First-principles data

| crystal | space group | case | theory | result |
|---|---|---|---|---|
| Co₂MnPd | P3m1 | - | PET-OMat-S (machine-learned potential) | elastic modulus C44 39.83 GPa; polycrystalline Poisson's ratio ν (Hill average) 0.297; longitudinal wave speed cL in a polycrystal 4.264 km s⁻¹; transverse wave speed cT in a polycrystalline solid 2.291 km s⁻¹; Debye temperature ΘD from the average sound velocity 326.5 K |
| PdSnZr₆ | P3 | - | PET-OMAD-S (machine-learned potential) | elastic modulus C44 53.05 GPa; polycrystalline Poisson's ratio ν (Hill average) 0.318; longitudinal wave speed cL in a polycrystal 4.580 km s⁻¹; transverse wave speed cT in a polycrystalline solid 2.366 km s⁻¹; Debye temperature ΘD from the average sound velocity 287.6 K |
| Ag₃Pt₂ | I4/mmm | at the lattice parameters of Pt₂Pd₃ | MACE-MPA-0 (machine-learned potential) | elastic modulus C44 92.52 GPa; polycrystalline Poisson's ratio ν (Hill average) 0.366; longitudinal wave speed cL in a polycrystal 4.466 km s⁻¹; transverse wave speed cT in a polycrystalline solid 2.050 km s⁻¹; Debye temperature ΘD from the average sound velocity 276.1 K |
| Ni₄Zn₃ | I4/mmm | - | PET-OMat-S (machine-learned potential) | elastic modulus C44 69.41 GPa; polycrystalline Poisson's ratio ν (Hill average) 0.341; longitudinal wave speed cL in a polycrystal 4.897 km s⁻¹; transverse wave speed cT in a polycrystalline solid 2.405 km s⁻¹; Debye temperature ΘD from the average sound velocity 351.1 K |
| AsGa₆NP₄ | P3m1 | - | SevenNet-l3i5 (machine-learned potential) | elastic modulus C44 31.81 GPa; polycrystalline Poisson's ratio ν (Hill average) 0.304; Vickers hardness HV from an empirical formula 5.124 GPa; longitudinal wave speed cL in a polycrystal 5.207 km s⁻¹; transverse wave speed cT in a polycrystalline solid 2.762 km s⁻¹; Debye temperature ΘD from the average sound velocity 340.6 K |
| Co₄Fe₅Ni | P4/m | - | MACE-MPA-0 (machine-learned potential) | elastic modulus C44 140.5 GPa; polycrystalline Poisson's ratio ν (Hill average) 0.299; longitudinal wave speed cL in a polycrystal 6.292 km s⁻¹; transverse wave speed cT in a polycrystalline solid 3.372 km s⁻¹; Debye temperature ΘD from the average sound velocity 494.1 K |
| Co₃Fe₂Pt | P3̄m1 | - | EAM (force field) | elastic modulus C44 68.83 GPa; polycrystalline Poisson's ratio ν (Hill average) 0.345; longitudinal wave speed cL in a polycrystal 5.373 km s⁻¹; transverse wave speed cT in a polycrystalline solid 2.615 km s⁻¹; Debye temperature ΘD from the average sound velocity 388.4 K |
| La5CSe4 | I4 | - | SevenNet-0 (machine-learned potential) | elastic modulus C44 17.84 GPa; polycrystalline Poisson's ratio ν (Hill average) 0.309; longitudinal wave speed cL in a polycrystal 4.036 km s⁻¹; transverse wave speed cT in a polycrystalline solid 2.120 km s⁻¹; Debye temperature ΘD from the average sound velocity 235.4 K |